crystal	symmetry	system	theory	volume [Å³ per atom]
rhombohedral Ag6AsPS6	R3, No. 146	at p = 1.5 GPa	PET-MAD-S 1.6 (machine-learned potential)	21
TlPbGeO3F	P-6m2	at 15 GPa	DFT (LDA)	16
cubic Be3HgS4	P-43m, No. 215	-	DFT-HSE06	17
rhombohedral ordered Ba0.8Ca0.2Te	R-3m, No. 166	+3% (0001) biaxial strain	PET-OMat-S (machine-learned potential)	43